At the r2SCAN meta-GGA level, lithium niobate (LiNbO₃) [R3c, No. 161] (LiNbO3-type structure, in compression along [10-10], other stresses relaxed) (remark: past the first instability in r2SCAN) shows a length of the most stretched Li–O bond at 18% compressive strain of 2.186 Å, a length of the most stretched Li–O bond at 20% compressive strain of 2.254 Å, a length of the most stretched Li–O bond at 21% compressive strain of 2.325 Å and a length of the most stretched Li–O bond at 22% compressive strain of 2.407 Å.
According to r2SCAN meta-GGA, LiTaO3 [R3c] (LiNbO3-type structure, in tension along [10-11], other stresses relaxed) has a separation of the lithium–oxygen neighbours most extended by the load at 10% applied tensile strain of 2.652 Å and a separation of the lithium–oxygen neighbours most extended by the load at 12.5% applied tensile strain of 2.957 Å.